Ti₂Pd₂In(100) surface in P4/mbm, tetragonal, 7.4 Å thick | LDA | density of states within about 0.2 eV of the Fermi energy 1.242 states/eV per atom
MoPt₄(100) surface in I4/m, tetragonal, 15.5 Å thick | GAM | density of states within about 0.2 eV of the Fermi energy 0.818 states/eV per atom
EuCuOSe(100) surface in P4/nmm, tetragonal, 5.9 Å thick | BEEF-vdW | density of states within about 0.2 eV of the Fermi energy 1.446 states/eV per atom | spin polarisation of the electronic states near the Fermi level 84.42 % | maximum atom-resolved spin moment 6.277 μ_B
Y₂HfGa₂, (100) slab, thickness: approx. 14 Å, indexing: ordered cell, substitution: Pb for outermost Ga | mTASK | density of states within about 0.2 eV of the Fermi energy 0.756 states/eV per atom
Ta₅W(101) surface in P4/mmm, tetragonal, 12.4 Å thick | GGA-PBEsol | density of states within about 0.2 eV of the Fermi energy 1.098 states/eV per atom
Hf₃Zr₆N(010) surface in Cmc2₁, orthorhombic, 8.4 Å thick | r²SCAN | density of states within about 0.2 eV of the Fermi energy 0.988 states/eV per atom
La₅Ga₂(001) surface in C2/c, monoclinic, 4.3 Å thick | mBEEF | density of states within about 0.2 eV of the Fermi energy 1.144 states/eV per atom
FeRhPd in P4/nmm, tetragonal | TM | density of states within about 0.2 eV of the Fermi energy 0.989 states/eV per atom | spin polarisation of the electronic states near the Fermi level -3.74 % | maximum atom-resolved spin moment 2.903 μ_B